Computed values

We ran DD-PBE0 on HSE06 geometries on the complex formed by O-site N and Al-site Zn in α-aluminum(III) oxide (Q = 0, S = 1, ~C1) (remark: such values missed their lab check; not corrected for spin contamination) and found that its spin-spin dipolar zero-field splitting parameter D is 42636 MHz and its unsigned ZFS E value (electron spin dipolar term only) is 528 MHz.